First-principles data

SevenNet-l3i5 (machine-learned potential) predicts that ZrMoTe4 (space group Cm) (remark: doubtful: it includes the strain energy of another functional's geometry) has a ΔEf of -0.51 eV atom⁻¹. DFT-LDA gives the (100) surface plane of BaAu2Sn2 (space group P4/nmm) (t_film = 4.8 Å) (remark: doubtful) a density of states within about 0.2 eV of the Fermi energy of 0.492 states/eV per atom.